When the (0001) surface of HfZn4P4 (P-3m1) is calculated with r2SCAN+rVV10, the E_vac − EF is 4.5 eV.
When MnTi2N3 (#164) is calculated with r²SCAN, the shear modulus G is 144 GPa and the Young's modulus is 358 GPa.
When the (001) face of PaP2 (#129) is calculated with r²SCAN, the surface energy γ is 0.8 J/m².
When the (100) surface of Ni2SiO4 (Fd-3m) is calculated with r2SCAN+U, the surface energy γ is 1.6 J/m².